| crystal | space group | case | method | result | observed |
|---|---|---|---|---|---|
| SrCa5Cd2O8 | Cmmm | carriers: electrons | HSE06 | minimum vertical separation between the two lowest conduction bands near the CBM (HSE06, up to 5 eV) 1.91 eV | - |
| Ca3Si2O7 (tricalcium disilicate) | P2_1/c, No. 14 | - | r2SCAN | density 2.98 g/cc; E_hull (compound itself excluded from the hull) 5 meV per atom; cohesive energy (E_coh) 6.26 eV per atom | density = 2.97 g/cm³ (rankinite, directly measured) |
| Ga7RuSi8O28 | P1, No. 1 | - | r2SCAN | net magnetic moment μ 0.1 Bohr magnetons per atom | - |
| Mn2Co3Si8 | P4/mmm, No. 123 | - | r2SCAN | mean atomic volume 12 Å³/atom | - |
| Zr16N17 | R-3m, No. 166 | - | r2SCAN | mean atomic volume 12 Å³/atom | - |
| Ga3HfSe3S2 | P3m1, No. 156 | - | r2SCAN | mean atomic volume 25 Å³/atom | - |
| Bi3Mg2Br4 | P3 | no spin | r2SCAN+rVV10 | formation energy from the elements -1.1 eV per atom | - |
| Bi3Mn2SbSeS7 | Cm, No. 8 | - | r2SCAN+rVV10 | formation energy from the elements -0.6 eV per atom | - |
| Lu2Hf3Ta2O14 | C2/m, No. 12 | - | HSE06 | calculated band gap Eg 4.4 eV | - |
| Rh2InSn2Sb | Fmm2 | - | r2SCAN | net magnetic moment μ 0.0 Bohr magnetons per atom | - |
| NaAlO2 | Cc | - | HSE06 | mean atomic volume 12 Å³/atom | - |
| K2Ba6CuTa3Nb6O30 | P2/m | (001) surface | r2SCAN | energy change upon H2O adsorption on a metal or metalloid ion -0.98 eV; energy change upon NH3 adsorption on a metal or metalloid ion -1.22 eV; relative energy of adsorption ΔEad(H2O) − ΔEad(NH3) at a surface metal or metalloid ion 0.25 eV | - |
| CsCl-type cesium bromide | Pm-3m, No. 221 | - | r2SCAN+rVV10 | formation energy from the elements -2.1 eV per atom | formation enthalpy = -94.3 kcal/mol (CsCl type, 298 K) |
| CdS2 | P-42_1m, No. 113 | - | HSE06 | calculated direct band gap 2.64 eV; calculated fundamental gap including spin–orbit effects 2.27 eV | - |
| TiAg2Au | P4/nmm, No. 129 | - | r2SCAN | net magnetic moment μ 0.0 Bohr magnetons per atom | - |
| Al2Si6C7O | Pmc21 | - | derived from HSE06, and from the study of doping limits (r2SCAN, against HSE06's band edges) | width of the Fermi-level window between the doping limits 1.68 eV | - |